First-principles data

r2SCAN+rVV10 predicts that SiH2(NEt2)2 adsorbed on bare C54-TiSi2(001) (molecular adsorbate, areal density 0.64 nm⁻²) (remark: partly dissociated, with a bond stretched by over 18%; the thin slab distorts; the surface is metastable, as it has a lower form) has a shortest bond from adsorbate Si to surface Si of 2.40 Å, a shortest bond from adsorbate N to surface Ti of 2.19 Å, a largest change in Si-N bond length on adsorption of 0.330 Å, a largest change in C-N bond length on adsorption of 0.033 Å and a largest change in Si-H bond length on adsorption of 0.029 Å.
transition-state theory on r2SCAN+rVV10 gives the reaction O-H* + InCp → O-In* + CpH (first ligand exchange) on β-phase Ga<sub>2</sub>O<sub>3</sub>(010) surface after hydroxylation, with areal densities of 5.8 nm⁻² for terminal OH and 5.8 nm⁻² for bridging OH (surface supercell of 1.37 nm²) (remark: this method missed its lab check on barriers) a log10 of the rate of crossing the barrier in s⁻¹ (from the gas at 1 Torr, per free site, 100 °C) of 3.7, a log10 of the rate of crossing the barrier in s⁻¹ (from the gas at 1 Torr, per free site, 200 °C) of 3.3, a log10 of the rate of crossing the barrier in s⁻¹ (from the gas at 1 Torr, per free site, 300 °C) of 3.0, a log10 of the rate of crossing the barrier in s⁻¹ (from the gas at 1 Torr, per free site, 400 °C) of 2.9, a log10 of the rate constant of crossing the barrier in s⁻¹ (from the adsorbed state, 100 °C) of 6.1 and a log10 of the rate constant of crossing the barrier in s⁻¹ (from the adsorbed state, 200 °C) of 7.5.